DFT results

Q: What does r2SCAN+rVV10 give for tetragonal Pa (110) deposited on hexagonal MoS₂ (0001) (remark: this method failed a lab check: work of separation)?
A: The work of separation W_sep is 1.76 J/m2.

Task: estimate the r2SCAN+rVV10 result for the Tl (0001)/Ta₂C (011̄1) interface.
Answer: work of separation W_sep 1.74 J/m2, work of adhesion (capped at twice the metal surface energy) 0.94 J/m2, Young's contact angle 0 ° and equilibrium interface separation deq 2.53 angstrom